Simulation summary

TASK predicts that a Si vacancy near the SiO2/4H-SiC interface on the polar faces (model 4) (1.3 Å into the 4H-SiC from interface 2, the C face, (000-1), of 4H-SiC against SiO2, at a site bonded to 4 C) (remark: one site in one model; one charge is only metastable; the same calculation in HSE06 missed its lab check) has a transition level above valence band of 4H-SiC (-3/-4) of 4.07 eV.